* ZnMn₂O₃ (P3̄m1, #164): DFT (r2SCAN) largest atom-resolved magnetic moment 4.17 Bohr magnetons, volume magnetization μ0M 0.00 T, energy by which FM order is favored over the best competing order -86 meV per magnetic atom
* Ce₂Ru₅Ge₄ (Fmmm, #69): DFT (r2SCAN) largest atom-resolved magnetic moment 0.94 Bohr magnetons, volume magnetization μ0M 0.11 T, magnitude of the spin polarisation of the Fermi-level density of states 69 %, energy by which FM order is favored over the best competing order 5 meV per magnetic atom
* AgNiF6 (P-1): r2SCAN+U largest atom-resolved magnetic moment 0.55 Bohr magnetons, volume magnetization μ0M 0.00 T, energy by which FM order is favored over the best competing order -4 meV per magnetic atom
* Mn2Os2Al (I4/mmm): DFT (r2SCAN) largest atom-resolved magnetic moment 3.26 Bohr magnetons, volume magnetization μ0M 0.00 T, magnitude of the spin polarisation of the Fermi-level density of states 0.0 %, energy by which FM order is favored over the best competing order -127 meV per magnetic atom
* GdCo₃Ga₂ (P6/mmm, #191): DFT (r2SCAN) (remark: the magnetic order is undecided) largest atom-resolved magnetic moment 7.22 Bohr magnetons, volume magnetization μ0M 0.51 T, magnitude of the spin polarisation of the Fermi-level density of states 31 %, energy by which FM order is favored over the best competing order -42 meV per magnetic atom
* SrRuSiO₅ (C2/c, #15): DFT (r2SCAN) largest atom-resolved magnetic moment 0.80 Bohr magnetons, volume magnetization μ0M 0.00 T, energy by which FM order is favored over the best competing order -155.5 meV per magnetic atom
* Ca2CrOsO6 (R-3): r2SCAN+rVV10 largest atom-resolved magnetic moment 2.20 Bohr magnetons, volume magnetization μ0M 0.00 T, energy by which FM order is favored over the best competing order -219 meV per magnetic atom
* Rb₂AgPdCl₆ (Fm3̄m, #225): r2SCAN+rVV10 (remark: the magnetic order is undecided) largest atom-resolved magnetic moment 0.35 Bohr magnetons, volume magnetization μ0M 0.03 T, magnitude of the spin polarisation of the Fermi-level density of states 6 %, energy by which FM order is favored over the best competing order -10.1 meV per magnetic atom